First-principles data

CaSiSe3 [P21/c, #14] was studied in r2SCAN+rVV10, where its energy above the hull (EAH) equals 76 meV atom⁻¹, its cohesive energy of the solid equals 4.19 eV atom⁻¹ and its crystal density equals 3.61 g/cm^3.
Within r2SCAN with spin–orbit coupling, Sr2CoSbN [P4/mmm, #123] is found to have an orbital contribution to the Co magnetic moment with spins oriented along the c axis of 0.067 μB and a cobalt orbital moment m_orb for S ∥ a of 0.068 μB.
ScZr7 [Fm-3m, #225] was studied in r²SCAN, where its Fermi-level density of states equals 1.43 per eV per atom.
Within r²SCAN, Ca2Y3Pt2 [C2/m] is found to have a DOS(EF) (with SOC) of 0.60 per eV per atom and an atomization energy per atom with SOC of 4.59 eV atom⁻¹.
Ti6AuC4 [Cmcm, #63] was studied in r²SCAN, where its NN Ti–C separation equals 2.07 Å and its NN Ti–Au separation equals 2.58 Å.
Within r²SCAN, Sr4CaRu3O12 [Im-3m, #229] is found to have an inverse volume compressibility of 145 GPa.
Within r²SCAN, La4Rh3Pd [Pmm2, #25] is found to have a principal component of the electric field gradient at the palladium site of 8.51 ×10²¹ V/m², a Pd-site field-gradient asymmetry parameter of 0.69, a Pd NQCC (absolute value) of 136 MHz and a Pd NQR frequency ν_NQR (highest line) of 37.8 MHz.
NiRhCuSb [F-43m, #216] was studied in r²SCAN, where its Ni 3d partial density of states at the Fermi level per eV per Ni atom equals 0.73, its Rh 4d partial density of states at the Fermi level per eV per Rh atom equals 0.80, its Cu 3d partial density of states at the Fermi level per eV per Cu atom equals 0.12, its Sb 5s partial density of states at the Fermi level per eV per Sb atom equals 0.053 and its Sb 5p partial density of states at the Fermi level per eV per Sb atom equals 0.42.
Within r²SCAN, Y5Co3 [I4/mcm, #140] is found to have a Drude plasma frequency of 1.85 eV, a vF,rms of 2.23 ×10⁵ m/s, a ρλ of 33.8 ×10⁻¹⁶ Ω m², a smallest principal plasma frequency of 1.82 eV, a largest principal plasma frequency of 1.93 eV and a best-axis ρλ of 31.5 ×10⁻¹⁶ Ω m².
Y2CrPt3Ge4 [P-4m2, #115] was studied in r²SCAN, where its Fermi-level density of states equals 0.32 per eV per atom.
La5NiTe2 [Pbam, #55] was studied in r2SCAN+rVV10, where its DOS(EF) (with SOC) equals 0.98 per eV per atom.
Cs5OBrCl2 [Immm] was studied in r2SCAN+rVV10 shifted to the HSE06 gap, where its index of refraction for a-polarized light (589 nm) equals 1.65, its n (E ∥ b, λ = 589 nm) equals 1.68 and its RI at 589 nm (along c) equals 1.68.
CuPdP2O7 [C2/c, #15] was studied in r2SCAN+U, where its mean atomic volume equals 12.2 Å3/atom.
C4H4N4Cl2 [P21/c, #14] was studied in HSE06, where its calculated band gap Eg equals 2.91 eV.
C14H11ClN2OS [P-1, #2] was studied in r2SCAN+rVV10 shifted to the HSE06 gap, where its lowest photon energy with direct absorption coefficient α_dir ≥ 1 μm⁻¹ equals 3.27 eV, its calculated optical absorption onset relative to Eg equals 0.04 eV, its lowest photon energy with direct absorption coefficient α_dir ≥ 10 μm⁻¹ equals 3.34 eV, its α_direct at λ = 589 nm equals 0.00 per μm and its theoretical maximum power conversion efficiency of a 0.5 μm thick solar cell from direct absorption equals 2.5 %.
Cs2Cu2Sb2Se5 [P-1, #2] was studied in r2SCAN+rVV10, where its elastic constant C11 equals 43.8 GPa, its elastic constant C12 equals 12.6 GPa, its elastic constant C13 equals 14.9 GPa, its elastic constant C22 equals 30.5 GPa, its elastic constant C23 equals 14.7 GPa and its elastic constant C33 equals 53.2 GPa.